First-principles data

[HISS] O vacancy decorated with 2 H atoms in the interfacial region of orthorhombic Hf₀.₅Zr₀.₅O₂(100) on amorphous SiO₂, 0.6 Å into the amorphous SiO2 from interface 1 (remark: one site in one model; the same calculation in HSE06 missed its lab check): ε(+2/0) above the valence band of orthorhombic-phase Hf₀.₅Zr₀.₅O₂ = 4.63 eV
[HISS] O vacancy near the interface of orthorhombic Hf₀.₅Zr₀.₅O₂(100) on amorphous Al₂O₃, 3.3 Å into the orthorhombic Hf0.5Zr0.5O2 from interface 1, at a site bonded to 1 Hf + 2 Zr (remark: one site in one model; a metastable level in HSE06; the same calculation in HSE06 missed its lab check): ε(0/-1) above the valence band of orthorhombic-phase Hf₀.₅Zr₀.₅O₂ = 5.96 eV, ε(-1/-2) above the valence band of orthorhombic-phase Hf₀.₅Zr₀.₅O₂ = 5.92 eV